the reaction Si2H6* → 2 SiH3* on Si-terminated C54-TiSi2(111) precovered with 1.7 C6H6 per nm², 1.82 nm² cell
functional: rev-vdW-DF2
remark: this method missed its lab check on clean surfaces' barriers; the saddle is mainly another motion than the bond's breaking; further bonds break past the saddle
reverse barrier height, Eb,rev, from products at infinite separation on the surface: 0.47 eV
apparent activation barrier, referenced to the gas-phase reactant: -0.56 eV

the reaction Si3H8* → SiH3SiH2* + SiH3* on Si-terminated tetragonal MoSi2(112) precovered with 3.6 (Cp) per nm², 1.65 nm² cell
functional: r2SCAN+rVV10//rev-vdW-DF2
remark: the same calculation in rev-vdW-DF2 missed its lab check on clean surfaces' barriers; the layer rearranges into a higher form than its reference, and a lower one may exist; the barrier may be too high, as the path starts above the reactants' lowest state; the search may have missed a lower arrangement of the layer
reverse barrier height, Eb,rev, from products at infinite separation on the surface: 1.79 eV

SiH2I2* → SiHI2* + H* on Co/Si-terminated CoSi(100) with 2.6 acac per nm², 1.56 nm² cell, acac: acetylacetonate
functional: optB88-vdW//rev-vdW-DF2
remark: the same calculation in rev-vdW-DF2 missed its lab check on clean surfaces' barriers
reverse barrier height, Eb,rev, from products at infinite separation on the surface: 0.36 eV
apparent activation barrier, referenced to the gas-phase reactant: -1.07 eV

splitting of adsorbed WOF into adsorbed WF and one O adatom on the Si-terminated (112) face of tetragonal WSi2 precovered with oxygen at an areal density of 9.6 atoms/nm², slab area 1.24 × 10⁻¹⁴ cm² per cell
functional: rev-vdW-DF2
remark: this method missed its lab check on clean surfaces' barriers; the surface itself rearranges; the layer rearranges into a lower form than its reference; an adsorbed state may be short-lived; the layer has a lower arrangement that the search missed; the barrier may be too high, as the path starts above the reactants' lowest state; the saddle has no imaginary mode on a rigid slab; the layer rearranges into a higher form than its reference, and a lower one may exist; the search may have missed a lower arrangement of the layer; may include a further rebuilding of the surface; the barrier may be too low, as DFT didn't follow the whole path
reverse barrier height, Eb,rev, from products at infinite separation on the surface: 2.05 eV

Si3H8* dissociation to SiH3SiHSiH3* + H* on the Ru/Si termination of CsCl-type RuSi(110), O-precovered at 12.3 nm⁻², slab area 0.97 × 10⁻¹⁴ cm² per cell
functional: RPBE//rev-vdW-DF2
remark: the surface itself rearranges; an adsorbed state may be short-lived; the layer rearranges into a lower form than its reference; the layer has a lower arrangement that the search missed; the barrier may be too high, as the path starts above the reactants' lowest state; counts from the reactant's rearranged layer; the top may be too high, as its layer is in a higher form than the reactant's; the search may have missed a lower arrangement of the layer; may include a further rebuilding of the surface; a lower path, on which other bonds change too, may exist
reverse barrier height, Eb,rev, from products at infinite separation on the surface: 0.87 eV

reaction N2H4* → 2 NH2* on Rh(211) precovered with 1.7 hfac per nm², 1.78 nm² cell, hfac: hexafluoroacetylacetonate
functional: rev-vdW-DF2
remark: this method missed its lab check on clean surfaces' barriers; the layer has a lower arrangement that the search missed; the search may have missed a lower arrangement of the layer
reverse barrier height, Eb,rev, from products at infinite separation on the surface: 2.24 eV

the reaction SiH3Cl* → SiH3* + Cl* on Ni/Si-terminated NiSi(111) precovered with 1.9 (EtCp) per nm², 1.54 nm² cell
functional: r2SCAN+rVV10//rev-vdW-DF2
remark: the same calculation in rev-vdW-DF2 missed its lab check on clean surfaces' barriers
reverse barrier height, Eb,rev, from products at infinite separation on the surface: 1.49 eV
apparent activation barrier, referenced to the gas-phase reactant: -0.48 eV

dissociation step H2(a) → 2 H(a) over Mo(110) with an adlayer of 3.6 PF3 per nm², slab area 1.12 × 10⁻¹⁴ cm² per cell
functional: r2SCAN+rVV10//rev-vdW-DF2
remark: the same calculation in rev-vdW-DF2 missed its lab check on clean surfaces' barriers; the top lies below the separated reactants or products
reverse barrier height, Eb,rev, from products at infinite separation on the surface: 1.10 eV

elementary step SiH4* → SiH3* + H* on the Si-precovered (15.8 per nm²) Si-terminated PtSi(011) surface, axes b < a < c, slab area 1.58 × 10⁻¹⁴ cm² per cell
functional: RPBE//rev-vdW-DF2
remark: the surface itself rearranges; the layer rearranges into a lower form than its reference; an adsorbed state may be short-lived; the search may have missed a lower arrangement of the layer
reverse barrier height, Eb,rev, from products at infinite separation on the surface: 1.70 eV

reaction H2O* + O* → 2 OH* on Al/Rh-terminated RhAl(110) precovered with 6.9 Al(CH3) per nm², slab area 1.01 × 10⁻¹⁴ cm² per cell
functional: RPBE//rev-vdW-DF2
remark: the surface itself rearranges; the layer rearranges into a higher form than its reference, and a lower one may exist; an adsorbed state may be short-lived
reverse barrier height, Eb,rev, from products at infinite separation on the surface: 1.45 eV

surface reaction CH3CH2I_ads → C2H5_ads + I_ads on Ir(111) with 7.8 × 10¹⁴ cm⁻² of preadsorbed Cl, slab area 1.03 × 10⁻¹⁴ cm² per cell
functional: RPBE//rev-vdW-DF2
remark: the layer rearranges into a higher form than its reference, and a lower one may exist; the barrier may be too high, as the path starts above the reactants' lowest state; the search may have missed a lower arrangement of the layer; a lower path, on which other bonds change too, may exist
reverse barrier height, Eb,rev, from products at infinite separation on the surface: 1.70 eV

reaction HN(CH3)2* → N(CH3)2* + H* on Al-terminated γ-TiAl(110) precovered with 8.8 C per nm², slab area 1.37 × 10⁻¹⁴ cm² per cell
functional: rev-vdW-DF2
remark: this method missed its lab check on clean surfaces' barriers; the surface itself rearranges; the layer rearranges into a lower form than its reference; an adsorbed state may be short-lived; the layer has a lower arrangement that the search missed; counts from the reactant's rearranged layer; may include a further rebuilding of the surface; the layer is metastable
reverse barrier height, Eb,rev, from products at infinite separation on the surface: 1.34 eV

HF dissociation (HF* → F* + H*) on Al3Ti(110), Al terminated, at a F precoverage of 15.0 per nm², slab area 1.4 × 10⁻¹⁴ cm² per cell
functional: rev-vdW-DF2
remark: this method missed its lab check on clean surfaces' barriers; the surface itself rearranges; the layer rearranges into a higher form than its reference, and a lower one may exist; an adsorbed state may be short-lived; the layer has a lower arrangement that the search missed; the barrier may be too high, as the path starts above the reactants' lowest state; counts from the reactant's rearranged layer; the top may be too high, as its layer is in a higher form than the reactant's; may include a further rebuilding of the surface; a lower path, on which other bonds change too, may exist; the saddle is mainly another motion than the bond's breaking
reverse barrier height, Eb,rev, from products at infinite separation on the surface: 3.23 eV

the reaction HCOOH* → HCO* + OH* on Ru(10-15) precovered with 1.8 PhEt per nm², 1.69 nm² cell, PhEt: ethylbenzene
functional: r2SCAN+rVV10//rev-vdW-DF2
remark: the same calculation in rev-vdW-DF2 missed its lab check on clean surfaces' barriers
reverse barrier height, Eb,rev, from products at infinite separation on the surface: 1.08 eV

reaction SiH2I2* → SiH2I* + I* on Ni-terminated δ-Ni2Si(100) (axes b < a < c) precovered with 5.7 CO per nm², slab area 1.05 × 10⁻¹⁴ cm² per cell
functional: RPBE//rev-vdW-DF2
remark: the layer rearranges into a higher form than its reference, and a lower one may exist
reverse barrier height, Eb,rev, from products at infinite separation on the surface: 1.24 eV
apparent activation barrier, referenced to the gas-phase reactant: 0.54 eV
change in transition-state energy from the clean surface, with both energies relative to the gas: 1.63 eV